{"compound": "monoclinic AsSSe2Tl3", "space_group": "Cm", "method": "DFT-PBEsol", "me* [m0]": 0.28}
{"compound": "rhombohedral BBrN2Sr2", "space_group": "R-3m", "system": "-1% biaxial strain in the (0001) plane", "method": "revPBE+D3(BJ)", "me* [m0]": 0.39}
{"compound": "Bi2Sb2Se3Te3", "space_group": "Cm", "method": "HSE06@PBE", "calculated VBM–CBM gap [eV]": 0.50}
{"compound": "rhombohedral AlInTe3", "space_group": "R-3", "method": "WC", "volume per atom [Å3/atom]": 29.7}